Calculated properties

- Hf₂Sn₂PI (P4mm): PET-OMat-S (machine-learned potential) volume 22.6 Å³/atom